{"formula": "Ga₂TaSe₅", "sg": "P1", "xc": "r2SCAN+rVV10", "mean atomic volume [Å³ per atom]": 24.0}
{"formula": "Ta₂NO₇", "sg": "C2/m", "xc": "r2SCAN+rVV10", "mean atomic volume [Å³ per atom]": 14.6}